DFT results

Task: estimate the r²SCAN on HSE06 geometries result for the Zr-Ti pair (Zr_Hf–Ti_Hf) in monoclinic hafnium oxide (space group P21/c, monoclinic) (charge -2, spin 1, about C1 symmetry, nucleus: O with 1 Zr at 1.96 Å, 1 Hf at 2.05 Å and 1 Ti at 2.14 Å, 2.14 Å from the atom with the most spin) (remark: in a test radical the isotropic part was over 25% off the all-electron value).
Answer: ¹⁷O isotropic hyperfine coupling constant 1.32 MHz and ¹⁷O dipolar hyperfine coupling T (A∥ = a_iso + 2T) 0.23 MHz

Task: estimate the PBEsol on HSE06 geometries result for the H-Al pair (H_i–Al_Si) in zircon (ZrSiO4) (charge -1, spin 1/2, about C1 symmetry, nucleus: O with 1 Si at 1.61 Å and 2 Zr at 2.17 to 2.19 Å, 2.17 Å from the atom with the most spin) (remark: this charge is never the stable one).
Answer: ¹⁷O isotropic hyperfine coupling constant 4.54 MHz, ¹⁷O dipolar hyperfine coupling T (A∥ = a_iso + 2T) -1.03 MHz and Voronoi spin population of the atom 0.028 electrons

Q: What does r²SCAN on HSE06 geometries give for the Y-Al pair (Y_La–Al_La) in hexagonal lanthanum oxide (charge -1, spin 1/2, about Cs symmetry, nucleus: O with 1 Y at 2.20 Å and 3 La at 2.34 to 2.43 Å, 2.2 Å from the atom with the most spin, mean of 2 alike) (remark: in a test radical the isotropic part was over 25% off the all-electron value)?
A: The ¹⁷O isotropic hyperfine coupling constant is -5.61 MHz and the ¹⁷O dipolar hyperfine coupling T (A∥ = a_iso + 2T) is -4.41 MHz.

Task: estimate the PBEsol on HSE06 geometries result for the Ge-F pair (Ge_Al–F_O) in sapphire (alumina) (charge -1, spin 1/2, about C1 symmetry, nucleus: O with 4 Al at 1.87 to 1.99 Å, 2.86 Å from the atom with the most spin) (remark: this charge is never the stable one).
Answer: ¹⁷O isotropic hyperfine coupling constant -47.1 MHz, ¹⁷O dipolar hyperfine coupling T (A∥ = a_iso + 2T) -3.88 MHz, ¹⁷O quadrupolar coupling constant C_Q 2.07 MHz and Voronoi spin population of the atom 0.043 electrons

Task: estimate the PBEsol on HSE06 geometries result for the O-Zr pair (O_i–Zr_Si) in alpha-quartz silica (charge +1, spin 1/2, about C1 symmetry, nucleus: O with 1 Si at 1.61 Å and 1 Zr at 1.92 Å, 2.63 Å from the atom with the most spin).
Answer: ¹⁷O isotropic hyperfine coupling constant -2.61 MHz, ¹⁷O dipolar hyperfine coupling T (A∥ = a_iso + 2T) -5.56 MHz, ¹⁷O quadrupolar coupling constant C_Q -2.36 MHz and Voronoi spin population of the atom 0.033 electrons

Q: What does PBEsol on HSE06 geometries give for the Si-Al pair (Si_Hf–Al_Hf) in HZO (space group Pc, monoclinic) (polar orthorhombic phase, Hf and Zr in alternate (001) planes, charge 0, spin 1/2, about C1 symmetry, nucleus: O with 1 Hf at 2.05 Å, 1 Al at 2.08 Å, 1 Zr at 2.17 Å and 1 O at 2.19 Å, 2.19 Å from the atom with the most spin) (remark: a lower, rearranged state exists)?
A: The ¹⁷O isotropic hyperfine coupling constant is -58.9 MHz, the ¹⁷O dipolar hyperfine coupling T (A∥ = a_iso + 2T) is -48.7 MHz, the ¹⁷O quadrupolar coupling constant C_Q is -3.93 MHz and the Voronoi spin population of the atom is 0.310 electrons.

Task: estimate the PBEsol on HSE06 geometries result for the O-O pair (O_i–O_i) in cubic yttrium oxide (space group Ia-3, cubic) (charge +1, spin 1/2, about C1 symmetry, nucleus: O with 1 O at 1.32 Å and 3 Y at 2.33 to 2.64 Å, 1.32 Å from the atom with the most spin).
Answer: ¹⁷O isotropic hyperfine coupling constant -11.3 MHz, ¹⁷O dipolar hyperfine coupling T (A∥ = a_iso + 2T) -54.7 MHz, ¹⁷O quadrupolar coupling constant C_Q -14.4 MHz and Voronoi spin population of the atom 0.324 electrons

Q: What does DFT-HSE06 give for a Tc dopant on a Zr site (Tc_Zr) in m-zirconia (charge -3, spin 1, about C1 symmetry, nucleus: O with 1 Tc at 2.07 Å and 3 Zr at 2.09 to 2.25 Å, 2.07 Å from the atom with the most spin) (remark: this charge is never the stable one; the ground state is unsure)?
A: The ¹⁷O isotropic hyperfine coupling constant is -4.88 MHz, the ¹⁷O dipolar hyperfine coupling T (A∥ = a_iso + 2T) is 2.49 MHz, the ¹⁷O quadrupolar coupling constant C_Q is -1.76 MHz, the nuclear quadrupole coupling asymmetry η is 0.25, the Voronoi spin population of the atom is 0.060 electrons and the local s-channel spin population (PAW-sphere projection) is 0.001 electrons.

Task: estimate the DD-PBE0 on HSE06 geometries result for S on O's site next to S on O's site in β-Ga2O3 (space group C2/m) (charge +1, spin 1/2, on the O site with 3 Ga at a mean 1.91 Å and the O site with 3 Ga at a mean 1.91 Å, about Ci symmetry, nucleus: O with 4 Ga at 1.87 to 2.12 Å, 2.88 Å from the atom with the most spin, mean of 2 alike) (remark: this charge is never the stable one).
Answer: ¹⁷O isotropic hyperfine coupling constant -10.2 MHz, ¹⁷O dipolar hyperfine coupling T (A∥ = a_iso + 2T) -2.58 MHz, ¹⁷O quadrupolar coupling constant C_Q -1.89 MHz and Voronoi spin population of the atom 0.015 electrons

Task: estimate the PBEsol on HSE06 geometries result for Co on Ti's site in rutile TiO2 (space group P42/mnm) (charge +2, spin 3/2, about Cs symmetry, nucleus: O with 1 Co at 1.81 Å and 2 Ti at 2.22 to 2.24 Å, 2.57 Å from the atom with the most spin) (remark: a lower, rearranged state exists).
Answer: ¹⁷O isotropic hyperfine coupling constant -7.12 MHz, ¹⁷O dipolar hyperfine coupling T (A∥ = a_iso + 2T) -23.5 MHz, ¹⁷O quadrupolar coupling constant C_Q -2.74 MHz and Voronoi spin population of the atom 0.502 electrons

Task: estimate the r²SCAN on HSE06 geometries result for the vacancy-Al pair (V_Mg–Al_Mg) in rock salt magnesium oxide (charge +1, spin 1, about C2v symmetry, nucleus: O with 5 Mg at 2.14 to 2.23 Å, with the most spin, mean of 2 alike) (remark: in a test radical the isotropic part was over 25% off the all-electron value).
Answer: ¹⁷O isotropic hyperfine coupling constant -39.6 MHz and ¹⁷O dipolar hyperfine coupling T (A∥ = a_iso + 2T) -47.5 MHz

Task: estimate the DD-PBE0 on HSE06 geometries result for the Li-Hf pair (Li_Zn–Hf_In) in IGZO (space group P2/m, monoclinic) (Ga and Zn ordered in rows, charge +1, spin 1/2, on the In site with 6 O at a mean 2.19 Å, about C1 symmetry, nucleus: O with 2 Ga at 1.97 Å and 1 Li at 2.14 Å, with the most spin).
Answer: ¹⁷O isotropic hyperfine coupling constant -51.7 MHz, ¹⁷O dipolar hyperfine coupling T (A∥ = a_iso + 2T) -124 MHz, ¹⁷O quadrupolar coupling constant C_Q -12.5 MHz and Voronoi spin population of the atom 0.809 electrons